With HSE06-D3(BJ)//r2SCAN+rVV10, we obtain for the reaction O-H* + Nb(OEt)5 → O-Nb(OEt)4* + EtOH (first ligand exchange) on α-cristobalite SiO2(101) with 4.9 single silanols per nm² (1.63 nm² cell) (remark: r2SCAN+rVV10 missed its lab check on barriers) an activation barrier (from the adsorbed state) of 0.03 eV, a transition-state energy (relative to the separated reactants) of -1.52 eV, a reverse barrier (from the adsorbed products) of 0.43 eV and an overall barrier (largest rise from any state to a later one, desorption included) of 0.88 eV.